First-principles data

Crystal  Symmetry  Case  Method  Result
Co2Ni5Ru5  C2/m, no. 12  -  HSE06  theoretical band gap 0.00 eV
Hg3S5Zn2  I-4m2, no. 119  -  PBEsol  volume 22.8 Å³/atom
Al2Ba2OP2  I4/mmm, no. 139  at the lattice parameters of Ba2Sc2P2O  PBEsol  density of states within about 0.2 eV of the Fermi level 0.418 states/eV per atom
O8Si3Sr2  C2/m, no. 12  -  HSE06+BSE  refractive index at 589 nm with excitons 1.856